BEEF-vdW predicts that Zr₃CuAs (Cmcm) has a cell volume per atom of 21 Å³ per atom.
HSE06 hybrid DFT gives Al2Ga2N3As (P3m1) (-3.6% uniaxial strain along [0001]) an average DOS within approximately ±0.2 eV of the Fermi level of 0.048 states/eV per atom.
PET-OMat-S (machine-learned potential) predicts that RuAu₇ (Fm3̄m) has a Voigt–Reuss–Hill shear modulus of 20.72 GPa, an isotropic Young's modulus in the Voigt–Reuss–Hill (VRH) scheme of 59.41 GPa, an elastic stiffness constant C11 of 163.2 GPa, an elastic stiffness constant C12 of 141.5 GPa, an elastic stiffness constant C44 of 31.95 GPa and a νH of 0.433.
r2SCAN+D3(BJ)-ATM predicts that Ti3Al (P63/mmc) (+1.2% biaxial strain in the (10-10) plane) has an E(ε) − E(0) of 3.340 meV atom⁻¹ and an average in-plane normal stress (+ tensile, − compressive) of 2.750 GPa.